Q: What does DD-r²SCAN give for a pair made of phosphorus replacing carbon and vanadium replacing silicon in 4H-silicon carbide (lowest formation energy configuration for each q) (remark: not checked against measurements)?
A: The relaxation volume (charge +1, Fermi level at the valence band top) is 13.4 Å³, the relaxation volume (charge +1, Fermi level at the conduction band bottom) is 13.8 Å³, the slope of the formation energy with tensile biaxial strain in the (001) plane (charge +1, Fermi level at the valence band top) is -514 meV/%, the slope of the formation energy with tensile strain under uniaxial stress along [100] (charge +1, Fermi level at the valence band top, minimum over orientations) is -206 meV/% and the slope of the formation energy with tensile strain under uniaxial stress along [100] (charge +1, Fermi level at the valence band top, maximum over orientations) is -203 meV/%.

Task: estimate the r²SCAN result for a pair made of aluminum replacing tin and indium replacing tin in rutile tin dioxide (P4$_{2}$/mnm) (lowest formation energy configuration for each q) (remark: not checked against measurements).
Answer: relaxation volume (charge -1, Fermi level at the valence band top) -3.3 Å³ and relaxation volume (charge -1, Fermi level at the conduction band bottom) -11.8 Å³

Q: What does DD-r²SCAN give for Si on Ga's site next to interstitial H in zinc-blende GaAs (F-43m) (in its lowest form at each charge)?
A: The relaxation volume (charge 0) is -0.7 Å³, the slope of the formation energy with tensile biaxial strain in the (001) plane (charge 0) is 4 meV/%, the slope of the formation energy with tensile strain under uniaxial stress along [110] (charge 0, minimum over orientations) is -2 meV/% and the slope of the formation energy with tensile strain under uniaxial stress along [110] (charge 0, maximum over orientations) is 6 meV/%.

Q: What does r²SCAN give for N on O's site next to Si on Y's site in cubic Y2O3 (Ia-3) (in its lowest form at each charge) (remark: not checked against measurements)?
A: The relaxation volume (charge -2, Fermi level at the valence band top) is 2.5 Å³, the relaxation volume (charge -2, Fermi level at the conduction band bottom) is -6.2 Å³, the slope of the formation energy with tensile biaxial strain in the (001) plane (charge -2, Fermi level at the valence band top, minimum over orientations) is -34 meV/%, the slope of the formation energy with tensile biaxial strain in the (001) plane (charge -2, Fermi level at the valence band top, maximum over orientations) is -9 meV/%, the slope of the formation energy with tensile strain under uniaxial stress along [110] (charge -2, Fermi level at the valence band top, minimum over orientations) is -76 meV/% and the slope of the formation energy with tensile strain under uniaxial stress along [110] (charge -2, Fermi level at the valence band top, maximum over orientations) is 59 meV/%.